First-principles data

formula  symmetry  system  method  remark  energy of cleavage [J/m^2]
Hf<sub>4</sub>SnS<sub>10</sub>  C2/m  sheet, 1 ML  HSE06+D3  -  0.23
CaI<sub>2</sub>  R-3m  sheet, number of layers: 2  r²SCAN+D3(BJ)  -  0.17
Sr2SeBr2  R-3m  sheet, 3 layers  HSE06+D3  -  0.14
GeTiSe<sub>3</sub>  R-3  sheet, 1 ML  r²SCAN+rVV10  doubtful: the cells may differ in a second way, such as a distortion that only some of them made, so their differences needn't come from the stated change  0.33
PbMnBr4  P2/m  sheet, 2 layers  r²SCAN+D3(BJ)  -  0.20
ordered WSe<sub>0.5</sub>Te<sub>1.5</sub>  Pmc2<sub>1</sub>  sheet, 1 ML  rVV10  -  0.46
BiAs<sub>3</sub>S<sub>6</sub>  P2<sub>1</sub>/m  sheet, number of layers: 2  r²SCAN+D3(BJ)  -  0.46
ZrSSe  P2/m  sheet, number of layers: 4  r²SCAN+rVV10  -  0.31
CuC<sub>4</sub>NH<sub>3</sub>I  P-1  sheet, number of layers: 2  rev-vdW-DF2  -  0.25
ScSe<sub>2</sub>  P-1  sheet, number of layers: 3  r²SCAN+D3(BJ)  -  0.41
ordered Mg<sub>0.5</sub>Cd<sub>0.5</sub>I<sub>2</sub>  P2/m  sheet, 1 ML  HSE06+D3  -  0.13
ordered Hf<sub>0.25</sub>Zr<sub>0.75</sub>Se<sub>2</sub>  R-3m  sheet, 1 ML  SevenNet-l3i5+D3(BJ) (machine-learned potential)  -  0.40
Sb<sub>3</sub>Se<sub>4</sub>  R-3m  sheet, 1 ML  LDA  -  0.30
HfSSe  Cm  sheet, number of layers: 2  rVV10  -  0.40
BiSF  P3m1  sheet, 1 ML  r²SCAN+D3(BJ)  -  0.41
HfZrNbS<sub>6</sub>  P312  sheet, number of layers: 2  rVV10  -  0.44
MoVS<sub>4</sub>  C2/m  sheet, number of layers: 2  rev-vdW-DF2  -  0.43
TaW<sub>2</sub>SnS<sub>8</sub>  Cm  sheet, number of layers: 2  r²SCAN+D3(BJ)  -  0.44
CaTlBr3  P21/m  sheet, 1 layer  r²SCAN+rVV10  -  0.26
MnNi<sub>2</sub>S<sub>6</sub>  C2/m  sheet, 1 ML  r²SCAN+rVV10  -  0.32
ErSCl  Pmmn  sheet, number of layers: 2  rVV10  doubtful: the run may have ended in a false, metastable or unconverged electronic or spin state  0.81
BiScTe<sub>3</sub>  R3m  sheet, 1 ML  rev-vdW-DF2  -  0.38
Ti2Pt3Se10  C2/m  sheet, 2 layers  rVV10  -  0.48
Hf<sub>4</sub>VS<sub>8</sub>Se<sub>2</sub>  Cm  sheet, number of layers: 2  rVV10  -  0.40